r²SCAN ΔSCF on r²SCAN+rVV10 geometries run on SiO2(101) (α-cristobalite, single SiOH: 4.9 nm⁻²), Sb atom (in C4H10O2Sb; bonded to 2 O, and to O of the surface) of the adsorbed product of the step O-H* + Sb(OEt)3 → O-Sb(OEt)2* + EtOH, at a coverage of 0.61/nm² (remark: its lab check passed, but had no case like this; its calibration, in a metal, may not carry over; the product may have lower forms; less sure, as electrons probably drifted into a level that the hole pulls down) finished: E_B(Sb 3d5/2) (adsorbate-free surface E_vac = 0, calibrated to one experimental line) = 536.12 eV